Calculated properties

## TbFe6Ge4 (R-3m), double counting: fixed, bands: r2scan, kelvin: 600
r2SCAN+DMFT at 600 K with a fixed double counting results
sensitivity of the electrical resistivity to a factor-of-ten decrease in the assumed scattering rate: 4 %
paramagnetic DMFT electronic thermal conductivity at 600 K: 8.5 W/m·K